[r²SCAN+rVV10] layered hexagonal (held flat) AlN with Mg on 8.33% of the cation sites and Ti on 8.33% of the cation sites, clamped to the wurtzite phase's (0001) plane at +1% biaxial strain, one quasi-random Al40Mg4Ti4N48 cell: Bader charge of Al (average) = 2.53 e, Bader charge of Mg (average) = 1.70 e, Bader charge of Ti (average) = 2.05 e, Bader charge of N (average) = -2.42 e
[r²SCAN+rVV10] layered hexagonal (held flat) AlN with Y on 33.3% of the cation sites, clamped to the wurtzite phase's (0001) plane at +1% biaxial strain, one quasi-random Al32Y16N48 cell: Bader charge of Al (average) = 2.49 e, Bader charge of Y (average) = 1.95 e, Bader charge of N (average) = -2.31 e
[r²SCAN+rVV10] layered hexagonal (held flat) AlN with Mg on 16.7% of the cation sites and Sn on 16.7% of the cation sites, stress-free, one quasi-random Al32Mg8Sn8N48 cell: Bader charge of Al (average) = 2.52 e, Bader charge of Mg (average) = 1.71 e, Bader charge of Sn (average) = 2.15 e, Bader charge of N (average) = -2.32 e
[r²SCAN+rVV10] zinc blende AlN with Mg on 18.8% of the cation sites and compensating vacancies on 6.25% of the N sites, stress-free, one quasi-random Al39Mg9N45 cell: Bader charge of Al (average) = 2.48 e, Bader charge of Mg (average) = 1.66 e, Bader charge of N (average) = -2.48 e
[r²SCAN+rVV10] cubic zinc-blende Al0.75Sc0.25N with 8.33% of the cations substituted by Zn and 8.33% by Ti, stress-free, one quasi-random Al28Sc12Ti4Zn4N48 cell: Bader charge of Al (average) = 2.48 e, Bader charge of Sc (average) = 1.86 e, Bader charge of Zn (average) = 1.06 e, Bader charge of Ti (average) = 2.01 e, Bader charge of N (average) = -2.17 e
[r²SCAN+rVV10] (Sr, Hf) co-doped layered hexagonal AlN with 8.33% Sr and 8.33% Hf on the cation sites, layers held flat, stress-free, one quasi-random Al40Sr4Hf4N48 cell: Bader charge of Al (average) = 2.51 e, Bader charge of Sr (average) = 1.38 e, Bader charge of Hf (average) = 2.37 e, Bader charge of N (average) = -2.40 e
[r²SCAN+rVV10] cubic zinc-blende AlN with 4.17% of the cations substituted by Li and 4.17% by Ta, stress-free, one quasi-random Al44Li2Ta2N48 cell: Bader charge of Al (average) = 2.49 e, Bader charge of Ta (average) = 2.49 e, Bader charge of Li (average) = 0.87 e, Bader charge of N (average) = -2.42 e
[r²SCAN+rVV10] (Mg, Si) co-doped layered hexagonal AlN with 16.7% Mg and 16.7% Si on the cation sites, layers held flat, clamped to the wurtzite phase's (0001) plane at +3% biaxial strain, one quasi-random Al32Mg8Si8N48 cell: Bader charge of Al (average) = 2.52 e, Bader charge of Mg (average) = 1.70 e, Bader charge of Si (average) = 3.16 e, Bader charge of N (average) = -2.50 e